crystal & symmetry & case & theory & mean outward shift of the defect site's first shell of neighbours [Å] & largest shift of a host atom [Å] \\
\hline
Al$_{9}$Y$_{2}$La & #12 & neutral Y-on-Al antisite (YAl) (site 1 of 3), 36 atoms/cell & r²SCAN & 0.102 & 0.108 \\